{"compound": "Rh3LiNa2O6(010) surface", "space_group": "C2/m", "system": "14.1 Å film", "method": "SevenNet-l3i5 (machine-learned potential)", "surface energy γ [J m-2]": 1.3}
{"compound": "Hg3Cd2ZnS3Te3(010) surface", "space_group": "Cm", "system": "6.5 Å film", "method": "PBEsol", "surface energy γ [J m-2]": 0.3}
{"compound": "α-sodium trioxovanadate(V)", "space_group": "C2/c", "system": "(001) face, 8.3 Å film", "method": "PBEsol", "surface energy γ [J m-2]": 0.4}
{"compound": "HfWTe8", "space_group": "P422", "system": "(100) surface, 13.0 Å film", "method": "PBEsol", "surface energy γ [J m-2]": 0.2}
{"compound": "rutile hafnia(001) surface", "system": "8.0 Å film", "method": "PBE", "remark": "doubtful: it includes the strain energy of another functional's geometry", "surface energy γ [J m-2]": 1.9}
{"compound": "InGaAsSb(11-20) surface", "space_group": "P3m1", "system": "6.6 Å film", "method": "MS2", "remark": "doubtful: it includes the strain energy of another functional's geometry", "surface energy γ [J m-2]": 0.5}
{"compound": "MoW6(110) surface", "space_group": "C2/m", "system": "4.3 Å film", "method": "PET-MAD-S 1.6 (machine-learned potential)", "surface energy γ [J m-2]": 3.6}
{"compound": "LaSH(100) surface", "space_group": "P4/nmm", "system": "8.1 Å film", "method": "r2SCAN", "surface energy γ [J m-2]": 1.0}
{"compound": "Ti2NCl(10-10) surface", "space_group": "P-3m1", "system": "7.9 Å film", "method": "PBEsol", "surface energy γ [J m-2]": 0.9}
{"compound": "15R-zinc sulphide(11-20) surface", "system": "5.7 Å film", "method": "LDA", "remark": "doubtful: it includes the strain energy of another functional's geometry", "surface energy γ [J m-2]": 0.7}
{"compound": "NbTa2N3(10-10) surface", "space_group": "P-62m", "system": "4.5 Å film", "method": "PBEsol", "surface energy γ [J m-2]": 3.7}
{"compound": "CoRuTaTi(110) surface", "space_group": "P4mm", "system": "4.4 Å film", "method": "PBE", "surface energy γ [J m-2]": 2.0}